LAK on r2SCAN geometries gives an O atom (bonded to 2 In and 2 Ga; 3.35 Å from the defect) at an O vacancy holding one H (charge +1; as H on metal; the missing O was bonded to 1 In, 1 Ga and 1 Zn; nearest metals Ga at 1.9 Å, Zn at 1.9 Å, In at 2.2 Å, Ga at 3.5 Å and Ga at 3.5 Å) in amorphous InGaZnO4 (cooled at 3 K/ps) (remark: such values missed their lab check; a learned potential made the glass) a NQCC C_Q for ¹⁷O of 2.28 MHz. r2SCAN predicts that an O atom (bonded to 3 Ga; to 1 In and 2 Ga without the defect; 3.83 Å from the defect) at an O vacancy holding one H (charge -1; as H on metal; the missing O was bonded to 1 In and 2 Ga; nearest metals In at 1.8 Å, Ga at 2.0 Å, Ga at 2.2 Å, Ga at 3.3 Å and Ga at 3.5 Å) in amorphous In-Ga oxide (In:Ga = 1:5) (remark: such values missed their lab check; a learned potential made the glass; metals trap two of the electrons, and in HSE06 such forms are almost never as stable as charge +1) has a NQCC C_Q for ¹⁷O of 5.48 MHz and an EFG tensor asymmetry of 0.30. HSE06 on r2SCAN geometries gives an O atom (bonded to 2 In and 1 Ga; 3.46 Å from the defect) at interstitial H (charge +1; as a hydroxyl; nearest metals Ga at 2.3 Å, Ga at 2.7 Å, In at 2.7 Å, Ga at 2.8 Å and Ga at 2.9 Å) in a-In-Ga-O (cation ratio In:Ga = 1:2) (remark: such values missed their lab check; a learned potential made the glass; includes a lasting rearrangement of the glass) a NQCC C_Q for ¹⁷O of 6.58 MHz. LAK on r2SCAN geometries predicts that an O atom (bonded to 1 In and 2 Ga; 2.83 Å from the defect) at an O vacancy holding one H (charge +1; as H on metal; the missing O was bonded to 1 In and 3 Ga; nearest metals Ga at 1.9 Å, Ga at 2.1 Å, Ga at 2.5 Å, In at 2.5 Å and Ga at 3.2 Å) in amorphous In-Ga-Zn-O (In:Ga:Zn = 1:4:1) (remark: such values missed their lab check; a learned potential made the glass) has a NQCC C_Q for ¹⁷O of 5.23 MHz. r2SCAN gives an O atom (bonded to 3 In and 1 Ga; 3.43 Å from the defect) at an O vacancy holding one H (charge +1; as H on metal; the missing O was bonded to 4 In; nearest metals In at 2.2 Å, In at 2.2 Å, In at 2.5 Å, In at 2.6 Å and Ga at 3.6 Å) in a-In-Ga-O (cation ratio In:Ga = 2:1) (remark: such values missed their lab check; a learned potential made the glass) a NQCC C_Q for ¹⁷O of -2.27 MHz and an EFG tensor asymmetry of 0.46. HSE06 on r2SCAN geometries predicts that an O atom (bonded to 4 In; 3.83 Å from the defect) at an O vacancy with one H 2.9 Å away (charge -1; as H on metal; the missing O was bonded to 1 In and 3 Zn; the metals nearest to the vacant site are Zn at 1.5 Å, Zn at 1.6 Å, Zn at 1.9 Å, In at 2.7 Å and In at 2.9 Å) in amorphous In-Zn oxide (In:Zn = 1:2) (remark: such values missed their lab check; a learned potential made the glass; metals trap two of the electrons, and in HSE06 such forms are almost never as stable as charge +1) has a NQCC C_Q for ¹⁷O of -0.81 MHz. r2SCAN predicts that an O atom (bonded to 2 Ga and 1 Zn; 2.38 Å from the defect) at interstitial H (charge -1; as H on metal; nearest metals Ga at 1.6 Å, Ga at 1.6 Å, Ga at 2.9 Å, Ga at 3.0 Å and Ga at 3.3 Å) in a-Ga-Zn-O (cation ratio Ga:Zn = 5:1) (remark: such values missed their lab check; a learned potential made the glass; usually not the lowest form at this charge) has a NQCC C_Q for ¹⁷O of 6.51 MHz and an EFG tensor asymmetry of 0.42. r2SCAN predicts that an O atom (neighbours In at 2.05 Å (which has 4 O), In at 2.06 Å (5 O), In at 2.15 Å (6 O); 3.3 Å from the defect) at an O vacancy (charge +2; the missing O was bonded to 4 In; nearest metals In at 2.3 Å, In at 2.5 Å, In at 2.7 Å, In at 2.8 Å and Zn at 3.1 Å) in a-In-Zn-O (cation ratio In:Zn = 1:1) (remark: such values missed their lab check; a learned potential made the glass; includes a lasting rearrangement of the glass) has a NQCC C_Q for ¹⁷O of 6.99 MHz and an EFG tensor asymmetry of 0.23. HSE06 on r2SCAN geometries predicts that an O atom (bonded to 1 In, 1 Ga and 1 Zn; to 1 In, 1 Ga and 2 Zn without the defect; 2.39 Å from the defect) at interstitial H (charge -1; as a hydroxyl; nearest metals Zn at 2.3 Å, Zn at 2.4 Å, Ga at 2.5 Å, Ga at 2.6 Å and Zn at 2.7 Å) in amorphous In-Ga-Zn-O (In:Ga:Zn = 2:3:1) (remark: such values missed their lab check; a learned potential made the glass; metals trap two of the electrons, and in HSE06 such forms are almost never as stable as charge +1) has a NQCC C_Q for ¹⁷O of 5.58 MHz. LAK on r2SCAN geometries gives an O atom (bonded to 3 In and 1 Zn; 3.11 Å from the defect) at an O vacancy (charge +2; the missing O was bonded to 2 In and 2 Zn; nearest metals In at 2.4 Å, In at 2.5 Å, Zn at 2.6 Å, Zn at 2.6 Å and Zn at 3.4 Å) in a-In-Zn-O (cation ratio In:Zn = 1:5) (remark: such values missed their lab check; a learned potential made the glass; the sign means little, as η is near 1) a NQCC C_Q for ¹⁷O of 2.17 MHz. LAK on r2SCAN geometries predicts that an O atom (bonded to 2 Ga; 3.19 Å from the defect) at interstitial H (charge -1; as a hydroxyl; nearest metals Ga at 2.6 Å, In at 2.6 Å, In at 2.6 Å, Ga at 3.1 Å and In at 3.2 Å) in a-In-Ga-O (cation ratio In:Ga = 1:1) (remark: such values missed their lab check; a learned potential made the glass; it may ionize in a larger cell; metals trap two of the electrons, and in HSE06 such forms are almost never as stable as charge +1; includes a lasting rearrangement of the glass) has a NQCC C_Q for ¹⁷O of -4.48 MHz. LAK on r2SCAN geometries predicts that an O atom (bonded to 3 In and 1 Ga; 2.65 Å from the defect) at an O vacancy holding two H (charge +2; as one H on metal and a hydroxyl; the missing O was bonded to 3 In and 1 Ga; nearest metals Ga at 1.8 Å, In at 2.2 Å, In at 2.5 Å, In at 2.8 Å and In at 3.6 Å) in amorphous In-Ga-Zn-O (In:Ga:Zn = 10:1:1) (remark: such values missed their lab check; a learned potential made the glass; includes a lasting rearrangement of the glass) has a NQCC C_Q for ¹⁷O of -1.72 MHz. r2SCAN gives an O atom (bonded to 3 In and 1 Zn at 2.12 to 2.30 Å) in a-In-Zn-O (cation ratio In:Zn = 2:1) (pristine, quenched model 6) (remark: such values missed their lab check; a learned potential made the glass) a NQCC C_Q for ¹⁷O of 2.12 MHz and an EFG tensor asymmetry of 0.38. LAK on r2SCAN geometries gives an O atom (bonded to 2 In, 1 Ga and 1 Zn; 2.96 Å from the defect) at an O vacancy with one H 2.9 Å away (charge -1; as H on metal; the missing O was bonded to 3 In and 1 Zn; the metals nearest to the vacant site are In at 1.9 Å, In at 2.1 Å, Zn at 2.2 Å, In at 2.2 Å and In at 3.6 Å) in amorphous In-Ga-Zn-O (In:Ga:Zn = 4:1:1) (remark: such values missed their lab check; a learned potential made the glass; it may ionize in a larger cell; metals trap two of the electrons, and in HSE06 such forms are almost never as stable as charge +1) a NQCC C_Q for ¹⁷O of -2.28 MHz. r2SCAN gives an O atom (bonded to 1 Ga and 3 Zn at 1.90 to 2.03 Å) in a-Ga-Zn-O (cation ratio Ga:Zn = 2:1) (pristine, quenched model 5) (remark: such values missed their lab check; a learned potential made the glass) a NQCC C_Q for ¹⁷O of 1.29 MHz and an EFG tensor asymmetry of 0.31. r2SCAN gives an O atom (bonded to 4 Zn; 2.78 Å from the defect) at interstitial H (charge +1; as a hydroxyl; nearest metals Zn at 2.3 Å, Zn at 2.5 Å, Zn at 2.5 Å, Zn at 2.6 Å and Zn at 2.7 Å) in a-Ga-Zn-O (cation ratio Ga:Zn = 1:5) (remark: such values missed their lab check; a learned potential made the glass) a NQCC C_Q for ¹⁷O of 2.59 MHz and an EFG tensor asymmetry of 0.84. r2SCAN gives an O atom (bonded to 1 Ga and 2 Zn; 3.91 Å from the defect) at interstitial H (charge -1; as a hydroxyl; nearest metals Zn at 2.6 Å, Zn at 2.6 Å, Zn at 2.6 Å, Ga at 2.6 Å and Zn at 2.8 Å) in amorphous In-Ga-Zn-O (In:Ga:Zn = 1:3:6) (remark: such values missed their lab check; a learned potential made the glass; it may ionize in a larger cell; metals trap two of the electrons, and in HSE06 such forms are almost never as stable as charge +1; includes a lasting rearrangement of the glass) a NQCC C_Q for ¹⁷O of 4.65 MHz and an EFG tensor asymmetry of 0.39. HSE06 on r2SCAN geometries gives an O atom (bonded to 4 In at 2.07 to 2.33 Å) in a-In-Zn-O (cation ratio In:Zn = 5:1) (pristine, quenched model 7) (remark: such values missed their lab check; a learned potential made the glass) a NQCC C_Q for ¹⁷O of -3.65 MHz. r2SCAN predicts that an O atom (bonded to 1 In and 2 Zn; 2.72 Å from the defect) at interstitial H (charge +1; as a hydroxyl; nearest metals Zn at 2.2 Å, Zn at 2.5 Å, In at 2.7 Å, In at 2.8 Å and Zn at 2.8 Å) in a-In-Zn-O (cation ratio In:Zn = 1:3) (remark: such values missed their lab check; a learned potential made the glass) has a NQCC C_Q for ¹⁷O of 3.54 MHz and an EFG tensor asymmetry of 0.46. HSE06 on r2SCAN geometries predicts that an O atom (bonded to 3 In and 1 Ga; 3.14 Å from the defect) at interstitial H (charge -1; as H on metal; nearest metals In at 1.8 Å, In at 2.7 Å, Zn at 2.8 Å, Zn at 2.9 Å and Zn at 3.5 Å) in amorphous In-Ga-Zn-O (In:Ga:Zn = 2:1:1) (remark: such values missed their lab check; a learned potential made the glass; usually not the lowest form at this charge) has a NQCC C_Q for ¹⁷O of -1.55 MHz. r2SCAN predicts that an O atom (bonded to 3 In at 2.05 to 2.09 Å) in amorphous In-Ga-Zn-O (In:Ga:Zn = 3:1:1) (pristine, quenched model 5) (remark: such values missed their lab check; a learned potential made the glass) has a NQCC C_Q for ¹⁷O of 4.86 MHz and an EFG tensor asymmetry of 0.52. HSE06 on r2SCAN geometries gives an O atom (bonded to 3 Ga and 1 Zn; 3.37 Å from the defect) at an O vacancy holding one H (charge +1; as H on metal; the missing O was bonded to 2 Ga and 2 Zn; nearest metals Ga at 1.8 Å, Ga at 2.1 Å, Zn at 2.4 Å, Zn at 2.4 Å and Zn at 3.5 Å) in a-Ga-Zn-O (cation ratio Ga:Zn = 1:1) (remark: such values missed their lab check; a learned potential made the glass) a NQCC C_Q for ¹⁷O of 3.14 MHz. r2SCAN predicts that an O atom (bonded to 1 Ga and 2 Zn; to 1 In, 1 Ga and 2 Zn without the defect; 3.09 Å from the defect) at an O vacancy holding two H (charge +2; as one H on metal and a hydroxyl; the missing O was bonded to 3 In and 1 Zn; nearest metals Zn at 1.9 Å, In at 2.1 Å, In at 2.2 Å, Ga at 3.7 Å and In at 3.8 Å) in amorphous In-Ga-Zn oxide (In:Ga:Zn = 2:1:2) (remark: such values missed their lab check; a learned potential made the glass; the sign means little, as η is near 1) has a NQCC C_Q for ¹⁷O of -2.28 MHz and an EFG tensor asymmetry of 0.91. LAK on r2SCAN geometries gives an O atom (bonded to 1 In, 1 Ga and 2 Zn; 3.86 Å from the defect) at interstitial H (charge -1; as a hydroxyl; nearest metals Ga at 2.3 Å, Ga at 2.4 Å, In at 2.8 Å, In at 2.8 Å and Zn at 2.9 Å) in amorphous In-Ga-Zn oxide (In:Ga:Zn = 1:1:2) (remark: such values missed their lab check; a learned potential made the glass; it may ionize in a larger cell; metals trap two of the electrons, and in HSE06 such forms are almost never as stable as charge +1; includes a lasting rearrangement of the glass) a NQCC C_Q for ¹⁷O of 2.85 MHz.